First-principles data

We ran DFT (r2SCAN) on PuReB4 (Pbam, no. 55) and found that its electrons per atom (filled shells, Pu 6d) is 2.4, its band centre from the Fermi level (filled shells, Pu 6d) is -4.60 eV, its electrons per atom (filled shells, Pu 5f) is 5.2, its band centre from the Fermi level (filled shells, Pu 5f) is -1.03 eV, its electrons per atom (filled shells, Re 5d) is 5.6 and its band centre from the Fermi level (filled shells, Re 5d) is -3.34 eV.

When NaHAt (P-1, no. 2) is calculated with r2SCAN+rVV10, the hole mass (at 19° from [01−1]) is 0.56 m_e, the hole mass (at 12° from the normal to the bc plane) is 2.2 m_e and the hole mass (at 25° from [011]) is 2.8 m_e.